Formula  Space group  Case  Functional  Result
titanium (Ti)  P6₃/mmc  vacancy on the Ti site at the edge ⟨a⟩ dislocation gliding on {1-100}, b = 1/3⟨11-20⟩, line direction [0001], slip plane (11̄00), one defect per 9.2 Å of dislocation line  PBEsol  core-centre distance of the minimum-energy site 1.4 Å; excess Voronoi volume of its most stable site in the clean dislocation core -4.4 %
aluminum (Al)  Fm3̄m  single Al vacancy at the (1/2)a⟨110⟩ dislocation of 60° character, slip vector 1/2⟨110⟩ on (111), line sense along ⟨110⟩, one defect per 8.5 Å of dislocation length  PBEsol  core-centre distance of the minimum-energy site 2.8 Å; excess Voronoi volume of its most stable site in the clean dislocation core -2.3 %
SiC  P63mc  C vacancy at the Si core of the basal 90° Shockley partial, 4H polytype, Burgers vector 1/3⟨1-100⟩, line along ⟨11-20⟩, glide plane (0001), core structure: glide set, with the double-period reconstruction, one defect per 12.3 Å of line  r2SCAN  distance of the lowest-energy site from the dislocation core centre, charge state 0 0.7 Å; excess Voronoi volume of its most stable site in the clean dislocation core, for charge state 0 2.7 %
germanium (Ge)  Fd3̄m  germanium vacancy at the full screw dislocation, Burgers vector 1/2⟨110⟩, line along ⟨110⟩, core structure: glide set, reconstructed with a double period, one defect per 16.1 Å of line  r2SCAN  distance of the lowest-energy site from the dislocation core centre, charge state 0 3.0 Å; excess Voronoi volume of its most stable site in the clean dislocation core, for charge state 0 5.4 %
nickel (Ni)  Fm3̄m  Ni vacancy at the 1/2⟨110⟩ edge dislocation line, slip vector 1/2⟨110⟩ on (111), line sense along ⟨112⟩, one defect per 8.7 Å of dislocation length  RPBE  core-centre distance of the minimum-energy site 3.7 Å; excess Voronoi volume of its most stable site in the clean dislocation core -2.6 %
cobalt (Co)  P6₃/mmc  vacancy on the Co site at the edge ⟨a⟩ dislocation gliding on {1-100}, b = 1/3⟨11-20⟩, line direction [0001], slip plane (11̄00), one defect per 8.2 Å of dislocation line  RPBE  core-centre distance of the minimum-energy site 0.7 Å; excess Voronoi volume of its most stable site in the clean dislocation core 2.1 %
gallium arsenide (GaAs)  F4̄3m  vacant Ga site at the Ga-core 30° Shockley partial dislocation, Burgers vector 1/6⟨112⟩, line along ⟨110⟩, glide plane (111), core structure: glide set, with its core atoms paired along the line, one defect per 16.0 Å of line  r2SCAN  distance of the lowest-energy site from the dislocation core centre, charge state -1 0.7 Å; excess Voronoi volume of its most stable site in the clean dislocation core, for charge state -1 -1.0 %
Si  Fd-3m  Si vacancy at the 90° Shockley partial, Burgers vector 1/6⟨112⟩, line along ⟨110⟩, glide plane (111), core structure: glide set, with the single-period reconstruction, one defect per 15.4 Å of line  r2SCAN  distance of the lowest-energy site from the dislocation core centre, charge state 0 1.4 Å; excess Voronoi volume of its most stable site in the clean dislocation core, for charge state 0 -1.2 %